DFT results

| compound | system | method | remark | initial-state O 1s binding-energy shift (relative to its element's mean in the defect-free film) [eV] | initial-state O 1s binding-energy shift (relative to the same atom without the defect) [eV] |
|---|---|---|---|---|---|
| am-InGaZnO4 | O atom (bonded to 3 In; to 3 In and 1 Ga without the defect; 3.06 Å from the defect) at an O vacancy (charge +2; the missing O was bonded to 1 In, 1 Ga and 1 Zn; nearest metals Ga at 2.3 Å, In at 2.5 Å, Zn at 2.7 Å, Ga at 2.7 Å and Ga at 3.2 Å) | DFT-r2SCAN | not checked against measurements; a learned potential made the glass; without the cell's charged background, about 0.2 eV higher per unit of positive charge; with the core hole its sign may differ | 0.03 | 0.04 |